Compound & Space group & System & Functional & Remark & Highest optical phonon frequency at Γ [1/cm] \\
\hline
YSeI & Pmmn & -2% biaxial strain in the (001) plane & DFT (LDA) & without LO-TO splitting & 232 \\
Ni$_2$VSi$_3$ & P$\bar{4}$m2 & - & DFT (LDA) & without LO-TO splitting & 392 \\
AlSr$_2$O$_4$ & I4/mmm & - & DFT-r2SCAN & without LO-TO splitting & 636 \\
GaNiTa & F$\bar{4}$3m & - & optB88-vdW & without LO-TO splitting & 264 \\